Computed values

Calculations on a Zn atom (bonded to 4 O at 1.96 to 2.07 Å) in InGaZnO₄ in the amorphous state (melt-quench model no. 7, without defects) with r²SCAN (remark: such values missed their lab check; a learned potential made the glass) yield a ⁶⁷Zn NQCC (C_Q) of 23.5 MHz and an EFG asymmetry parameter η of 0.30.